Simulation summary

According to PBEsol, TiGaN2 (R3m) has a ΔH$_{f}$ of -1.0 eV atom⁻¹.
According to PBEsol, Be$_{2}$BiSb$_{3}$Sn$_{2}$ (C2) has a ΔH$_{f}$ of 0.1 eV atom⁻¹.
According to MACE-MPA-0 (machine-learned potential), VMoNi10 (P-1) has a ΔH$_{f}$ of -0.1 eV atom⁻¹.
According to PBEsol, Al2SbAs (P-4m2) (1 + 1 superlattice) has a ΔH$_{f}$ of -0.2 eV atom⁻¹.